According to GGA-PBE, LuTe [Fm-3m] (on the lattice of LuSe) has a C44 of 2.34 GPa and a Poisson's ratio νH in the Hill approximation of 0.382.
At the r²SCAN level, ZrOS [P213] (+2.25% biaxial strain in the (001) plane) shows a theoretical direct band gap of 3.276 eV.
At the LDA level, TaBiSn₂O₆ [Amm2, orthorhombic] (remark: doubtful) shows a direction-averaged hole mass mh (harmonic mean) of 0.747 m_0.
According to GGA-PBE, ZnHgSe₂ [P3m1, trigonal] ((0001) biaxial strain, ε = +2%) has an energy relative to the unstrained structure of 4.926 meV per atom and an average in-plane stress (tensile positive) of 1.595 GPa.
At the WC level, Cu₂Pt₂Co [R3m, rhombohedral] (remark: doubtful: it includes the strain energy of another functional's geometry) shows an E_f of -0.02 eV per atom.
According to WC, W₂AgO₆ [Fm3̄m, cubic] (remark: doubtful: it includes the strain energy of another functional's geometry) has an E_f of -1.83 eV per atom.
At the HSE06@PBE level, SnSi7Ge8 [Cm] (+1.2% biaxial strain in the (100) plane) shows a theoretical energy band gap of 0.79 eV.
At the rev-vdW-DF2 level, GaMo₆P [Pm3̄, cubic] shows a DOS within ~0.2 eV of EF of 0.440 states/eV per atom.
According to EAM (force field), Al₂NiCo [P4/mmm, tetragonal] ((001) biaxial strain, ε∥ = +3%, ε⊥ = 0) has an energy relative to the unstrained structure of 22.60 meV per atom and an average in-plane stress (tensile positive) of 9.976 GPa.
At the PW91 level, Nb₅TaN₆ [P6̄m2, hexagonal] ((0001) biaxial strain, ε = +1.2%) shows a DOS within ~0.4 eV of EF of 0.226 states/eV per atom.
At the GGA-PBE level, Co5PdGe2Si [Amm2] shows a DOS within ~0.2 eV of EF of 0.812 states/eV per atom, an electron spin polarization in an energy window around EF of -45.76 % and a maximum spin magnetic moment on a single atom of 1.028 μB.
At the PBE+D3(BJ) level, InBaBO₃F₂ [P6̄2c, hexagonal] (remark: doubtful) shows a min. optical phonon freq. at Γ (imag. as negative) of 72.27 cm-1.
At the GGA-PBE level, titanium orthosilicate (TiSiO₄) [C2/m, monoclinic] shows a theoretical direct band gap of 2.680 eV.
At the r²SCAN level, RePbO₃ [P6₃mc, hexagonal] (remark: doubtful: it includes the strain energy of another functional's geometry) shows an E_f of -1.22 eV per atom.
At the MACE-MPA-0 (machine-learned potential) level, Cu₂CaO₂ [I4₁/amd, tetragonal] (+1.6% [110] uniaxial strain) shows a volume per atom of 13.7 Å^3/atom.
At the SevenNet-0 (machine-learned potential) level, Sn₃Al₃Zr₁₀ [P6̄2m, hexagonal] (remark: without LO-TO splitting) shows a top zone-centre optical mode of 267 cm-1.